First-principles data

Crystal & Case & Method & Remark & per-cell infrared absorption intensity for light polarized normal to the surface [km/mol] \\
\hline
clean Si(001)-2×1 & band of the Si-Si stretch of Si bonded to two Cl and two Si (mixed with the symmetric Si-Cl stretch of Cl bonded to Si; the higher in wavenumber of 2 such; one mode per cell) at the reacting site after the step SiCl2(g) → SiCl2* (at the two atoms of one dimer (bare Si and bare Si)), 2.4 nm² cell & rev-vdW-DF2 & not checked against measurements; the product may have lower forms & 61 \\